HSE06 run on orthorhombic Ti₃Ir₂NiInAl₂ (010) surface (Amm2), 12.5 Å thick finished: calculated band gap = 0.00 eV